compound; space group; method; calculated absorption threshold measured from the band-gap energy [eV]; direct absorption onset at α = 10 μm⁻¹ [eV]; direct contribution to the absorption coefficient at 589 nm [per μm]; limiting efficiency of a 0.5-micrometre-thick solar cell based on the direct absorption spectrum [%]
AgCrHfSe4; Imma; r2SCAN shifted to the HSE06 gap; 0.11; 1.79; 15; 30.1
monoclinic NaLiPaSe3; P21/m, no. 11; r2SCAN+rVV10 shifted to the HSE06 gap; 0.05; 4.04; 0.65; 17.0
orthorhombic Ce4N2Se3; Pnma, no. 62; r2SCAN shifted to the HSE06 gap; 0.06; 1.92; 18; 25.8
monoclinic RbNa3Ag2Bi2; Pm, no. 6; r2SCAN shifted to the HSE06 gap + spin-orbit coupling; 0.21; 1.24; 42; 10.8